Computed values

A Se atom occupying an As lattice site (Se_As) in zincblende BAs was studied in r2SCAN, where its selenium Bader net charge at a total defect charge of +1 equals -0.70 e.

A Se atom occupying an O lattice site (Se_O) in anatase TiO₂ in I4₁/amd, tetragonal was studied in r2SCAN, where its selenium Bader net charge at a total defect charge of +6 equals 2.06 e, its selenium Bader net charge at a total defect charge of +2 equals 0.09 e and its selenium Bader net charge at a total defect charge of 0 equals -0.74 e.

Within r2SCAN, Se on O's site in ZnInGaO4 in R3m (on the 3a site with 1 Ga + 3 Zn neighbours at a mean 1.98 Å) is found to have a selenium Bader net charge at a total defect charge of +6 of 2.05 e, a selenium Bader net charge at a total defect charge of +2 of -0.04 e, a selenium Bader net charge at a total defect charge of +1 of -0.56 e and a selenium Bader net charge at a total defect charge of 0 of -0.87 e.

Within r2SCAN, a Se atom occupying an O lattice site (Se_O) in orthorhombic ZrO₂ in Pca2₁, orthorhombic (on the 4a site with 3 Zr + 1 O neighbours at a mean 2.23 Å) (remark: this charge state isn't settled) is found to have a selenium Bader net charge at a total defect charge of -2 of -1.03 e and a selenium Bader net charge at a total defect charge of -4 of -1.05 e.

A Se atom occupying a Ge lattice site (Se_Ge) in tetragonal GeSi₃ in P4̄m2, tetragonal (an ordered alloy) was studied in r2SCAN (remark: may be far off, from a poor partition), where its selenium Bader net charge at a total defect charge of +2 equals -1.00 e, its selenium Bader net charge at a total defect charge of +1 equals -0.87 e and its selenium Bader net charge at a total defect charge of 0 equals -0.79 e.